Calculated properties

r²SCAN+rVV10 run on one Ta atom on free-standing pristine monolayer GaSe, where it lands (remark: this method missed its lab check) finished: atom–sheet distance, measured from the sheet's mid-plane = 4.20 Å
LAK on r²SCAN geometries run on amorphous InGaZnO₄ with a low mass density of 5.24 g cm⁻³, Ga atom (bonded to 4 O; 3.94 Å from the defect) at interstitial H (charge -1; as H on metal; nearest metals Ga at 1.5 Å, Ga at 2.8 Å, Zn at 3.0 Å, Ga at 3.1 Å and Zn at 3.7 Å) (remark: such values missed their lab check; a learned potential made the glass; usually not the lowest form at this charge) finished: ⁷¹Ga quadrupole coupling C_Q (eQV_zz/h) = 14.5 MHz